First-principles data

In₂SnS₄ (space group Pnma); DFT-r2SCAN; net spin moment: 0.0 μ_B/atom